Calculated properties

Crystal; Symmetry; Theory; Remark; Pugh's ratio B/G; Longitudinal sound velocity [km s⁻¹]; Transverse speed of sound [km s⁻¹]; Average sound speed v_avg [km s⁻¹]; T_D [K]; Minimum phonon thermal conductivity [W/m·K]
GaCoO3; R-3, No. 148; r2SCAN+U; -; 2.04; 8.01; 4.36; 4.86; 694; 2.1
Al2FeMn; I4/mmm, No. 139; r²SCAN; metallic, and in good metals electrons carry most of the heat; 1.70; 6.45; 3.70; 4.11; 516; 1.4
Mn2AuSe4; Fd-3m; r²SCAN; metallic, and in good metals electrons carry most of the heat; 4.83; 3.67; 1.48; 1.68; 178; 0.47
EuCo2(AsO4)2; R-3; r2SCAN+U; -; 1.81; 4.78; 2.70; 3.00; 389; 1.1
Au4Mg2YBa; R-3m, No. 166; r²SCAN; metallic, and in good metals electrons carry most of the heat; 2.56; 3.14; 1.59; 1.79; 185; 0.42
C12H8Br2O; Ccc2, No. 37; r2SCAN+rVV10; -; 2.35; 2.83; 1.48; 1.65; 216; 0.62
GdYO2; R-3m; r²SCAN; metallic, and in good metals electrons carry most of the heat; 2.15; 5.32; 2.85; 3.18; 360; 0.88
RuMnAs4; P2/m, No. 10; r²SCAN; metallic, and in good metals electrons carry most of the heat; 1.22; 5.31; 3.33; 3.67; 423; 1.0
Al2Ni7Y3; R-3m, No. 166; r²SCAN; metallic, and in good metals electrons carry most of the heat; 2.10; 5.62; 3.03; 3.39; 410; 1.1
Ag3Sr2; Cmcm, No. 63; r²SCAN; metallic, and in good metals electrons carry most of the heat; 2.40; 3.09; 1.60; 1.79; 174; 0.37
Sr2Ni3F10; C2/m; r2SCAN+U; -; 2.74; 5.10; 2.53; 2.84; 365; 1.1
CrLaOSe2; C2/m, No. 12; r²SCAN; -; 1.82; 5.11; 2.87; 3.20; 356; 0.84
Mo6Fe4Zn3O24; P-1, No. 2; r2SCAN+U; -; 2.42; 4.43; 2.29; 2.56; 317; 0.87
Pd2SbTe2; P6_3/mmc, No. 194; r2SCAN+rVV10; metallic, and in good metals electrons carry most of the heat; 2.45; 3.55; 1.82; 2.04; 214; 0.50
La4GeBiTe2; P2/m, No. 10; r2SCAN+rVV10; metallic, and in good metals electrons carry most of the heat; 1.77; 3.88; 2.21; 2.45; 226; 0.44
TiNa3CsO4; P-1, No. 2; r²SCAN; -; 2.13; 4.71; 2.53; 2.82; 330; 0.84